According to PBEsol ΔSCF on r2SCAN+rVV10 geometries, a surface Ti atom (bonded to 5 O, and to F of the adsorbate; 0.7 Å below the adsorbate-free surface's top heavy atom) beside intact adsorbed XeF2 on bare anatase TiO2(101) (coverage 0.86 per nm²) (remark: its lab check passed, but had no case like this; at best metastable, as a reacted form is lower; less sure for a transition metal in a compound) has a titanium 2p3/2 core-electron binding energy shift (ΔCEBE) from the same level in the substrate of 0.07 eV.

According to r2SCAN ΔSCF on r2SCAN+rVV10 geometries, a surface Ti atom (bonded to 5 N, and to Co of the adsorbate; level with the adsorbate-free surface's top heavy atom) beside the adsorbed product of the step CCTBA → CO* + C11H10Co2O5* (CCTBA dissociates at its Co-C bond) on bare TiN(100) surface (coverage 0.86 × 10¹⁴ cm⁻²) (remark: its lab check passed, but had no case like this; the product may have lower forms) has a titanium 2p3/2 core-electron binding energy shift (ΔCEBE) from the same level in the substrate of 0.29 eV, a Ti 2p3/2 XPS shift due to initial-state effects, measured from the substrate's own peak of 0.38 eV and a ΔBE_final(Ti 2p3/2) vs. substrate peak of -0.09 eV.

At the r2SCAN ΔSCF on r2SCAN+rVV10 geometries level, a surface Ti atom (bonded to 6 Si, and to O of the adsorbate; 0.1 Å below the adsorbate-free surface's top heavy atom) beside reacted Mo(CO)6 (split into C6MoO5 (on Si and Ti) and O (on Si and Ti)) on bare (001) surface of C54-TiSi2 (coverage 0.64 × 10¹⁴ cm⁻²) (remark: its lab check passed, but had no case like this; the thin slab distorts; the surface is metastable, as it has a lower form; other products may be lower) shows a titanium 2p3/2 core-electron binding energy shift (ΔCEBE) from the same level in the substrate of 0.42 eV, a Ti 2p3/2 XPS shift due to initial-state effects, measured from the substrate's own peak of 0.80 eV and a ΔBE_final(Ti 2p3/2) vs. substrate peak of -0.38 eV.